First-principles data

Calculations on ZnGaAlO4 (space group Imma) (+4.5% biaxial strain in the (100) plane, other dimensions held) with LDA yield a calculated smallest direct gap of 2.544 eV. With HSE06, we obtain for layered lithium cobalt oxide (space group R-3m, rhombohedral) a calculated smallest direct gap of 4.113 eV. With HSE06, we obtain for BeSe (space group Fm-3m) a calculated smallest direct gap of 4.113 eV. Experiment gives BeSe (zincblende, F-43m) a smallest direct gap of 5.5 eV (direct gap at zone centre). With LDA, we obtain for hexagonal magnesium selenide (space group P63mc, hexagonal) (+3.6% shear, axes [11-20] and [1-100]) a calculated smallest direct gap of 2.218 eV. Experiment gives unstrained MgSe (zinc blende, F-43m) a band gap of 4.05 eV (300 K). Calculations on monoclinic ordered In0.5Ga0.5Se (space group Cm, monoclinic) with rev-vdW-DF2 yield a calculated smallest direct gap of 0.255 eV. With r2SCAN, we obtain for 2H-LiNbS2 (uniaxially strained by -1.2% along [11-20]) a calculated smallest direct gap of 1.736 eV. Calculations on orthorhombic ordered Ge0.5Si0.5O2 (space group Cmmm, orthorhombic) ((100)-plane biaxial strain: +0.5%) with HSE06@PBE yield a calculated smallest direct gap of 4.482 eV. With optB88-vdW, we obtain for an isolated sheet of ordered Hf0.5Zr0.5SSe (ε_biax = +3% in plane) a calculated smallest direct gap of 1.077 eV. Calculations on cubic TiPtSi (space group F-43m, cubic) with revPBE yield a calculated smallest direct gap of 1.766 eV. Calculations on Cd6STe5 (space group P-4m2) with r2SCAN yield a calculated smallest direct gap of 1.069 eV. Calculations on tetragonal BaPbSn2O6 (space group I4mm, tetragonal) (in the unit cell of BaPbTi2O6) with PBE+U yield a calculated smallest direct gap of 2.070 eV. With HSE06, we obtain for BiAlO3 (space group I4/mcm) a calculated smallest direct gap of 2.715 eV. With PBEsol, we obtain for CdS (space group P63mc) a calculated smallest direct gap of 0.994 eV. In experiments on CdS (zincblende, F-43m), the band gap is 2.4 eV (300 K, direct). Calculations on LaTaO4 (space group P-4m2) with PW91 yield a calculated smallest direct gap of 2.629 eV. With AM05, we obtain for rhombohedral ordered Ge0.125Si0.875 (space group R3m, rhombohedral) ((0001)-plane biaxial strain: +0.8%) a calculated smallest direct gap of 1.073 eV. Calculations on chalcopyrite silver aluminum selenide with PBEsol yield a calculated smallest direct gap of 1.110 eV. Measurements on it find a band gap of 2.55 eV (chalcopyrite).